Calculated properties

- tetragonal molybdenum trioxide (MoO₃) in P4/nmm, conduction electrons: r2SCAN+SOC (remark: The undoped crystal's own electrons and holes change the coefficient by 10 μV/K or more up to 10¹⁹ per cm³ at 300 K, up to 10²⁰ at 600 K and up to 10²⁰ at 900 K, and the second set's often at heavier doping and lower temperature too. Those values hang on the gap, and on giving electrons and holes the same relaxation time. r2SCAN usually makes a gap too narrow. HSE06 gives these bands a gap of 0.82 eV) Seebeck coefficient α for a doping density of 1e+18/cm³ at 600 K -123 uV/K, Seebeck coefficient α for a doping density of 1e+19/cm³ at 600 K -128 uV/K, Seebeck coefficient α for a doping density of 1e+20/cm³ at 600 K -128 uV/K, Seebeck coefficient α for a doping density of 1e+21/cm³ at 600 K -26 uV/K
- CuAlTe2 in I-42d, holes: r2SCAN+SOC Seebeck coefficient α for a doping density of 1e+18/cm³ at 600 K 570 uV/K, Seebeck coefficient α for a doping density of 1e+19/cm³ at 600 K 374 uV/K, Seebeck coefficient α for a doping density of 1e+20/cm³ at 600 K 194 uV/K, Seebeck coefficient α for a doping density of 1e+21/cm³ at 600 K 79 uV/K
- K4BaU3O12 in Im-3m, electrons: r2SCAN+SOC (remark: The undoped crystal's own electrons and holes change the coefficient by 10 μV/K or more up to 10¹⁸ per cm³ at 900 K, and the second set's often at heavier doping and lower temperature too. Those values hang on the gap, and on giving electrons and holes the same relaxation time. r2SCAN usually makes a gap too narrow; The electrons are so heavy that they may hop rather than move in bands, which the calculation assumes) Seebeck coefficient α for a doping density of 1e+18/cm³ at 600 K -850 uV/K, Seebeck coefficient α for a doping density of 1e+19/cm³ at 600 K -651 uV/K, Seebeck coefficient α for a doping density of 1e+20/cm³ at 600 K -453 uV/K, Seebeck coefficient α for a doping density of 1e+21/cm³ at 600 K -258 uV/K
- monoclinic intermetallic IrBi₂ in P2₁/c, holes: r2SCAN+SOC (remark: The undoped crystal's own electrons and holes change the coefficient by 10 μV/K or more up to 10²⁰ per cm³ at 300 K, up to 10²⁰ at 600 K and up to 10²¹ at 900 K, and the second set's often at heavier doping and lower temperature too. Those values, of which some even have their sign reversed, hang on the overlap, and on giving electrons and holes the same relaxation time. HSE06 gives these bands a gap of 0.07 eV) Seebeck coefficient α for a doping density of 1e+18/cm³ at 600 K 15 uV/K, Seebeck coefficient α for a doping density of 1e+19/cm³ at 600 K 31 uV/K, Seebeck coefficient α for a doping density of 1e+20/cm³ at 600 K 130 uV/K, Seebeck coefficient α for a doping density of 1e+21/cm³ at 600 K 101 uV/K